DFT results

Formula & Space group & Case & Method & Average DOS within approximately ±0.2 eV of the Fermi level [states/eV per atom] \\
\hline
CoCu$_2$Al$_3$ & P-3m1 & in the unit cell of PtCu$_2$Al$_3$ & LDA (VWN) & 0.316 \\
WRuCoSi$_3$ & Pmm2 & - & HSE06 & 0.278 \\
Au$_3$Cu$_2$ & P-3m1 & - & BEEF-vdW & 0.328 \\
Nb4Mo3Ni2 & P-3m1 & -2.25% uniaxial strain along [1-100] & OFR2 & 1.077 \\